{"compound": "Si(100)-(2×1) with one Si–NH₂ and one Si–H per dimer and all Si–NH₂ sites along the same edge of the row", "system": "reaction Si-H* + aniline → Si-NHPh* + H2, slab cell with a surface area of 1.18 nm²", "method": "HSE06-D3(BJ)//r2SCAN+rVV10", "remark": "r2SCAN+rVV10 missed its lab check on barriers", "activation energy from the adsorbed state [eV]": 1.98, "transition-state level, with the zero of energy at the separated reactants [eV]": 1.24}
{"compound": "amorphous WO₃ with 4.1 × 10¹⁴ OH/cm² (model of W native oxide)", "system": "reaction O-H* + butanal → O-(butanal·H)*, slab cell with a surface area of 1.46 nm²", "method": "optB88-vdW//r2SCAN+rVV10", "remark": "r2SCAN+rVV10 missed its lab check on barriers; one patch of a glass that a learned potential made", "activation energy from the adsorbed state [eV]": 0.60, "transition-state level, with the zero of energy at the separated reactants [eV]": -0.58}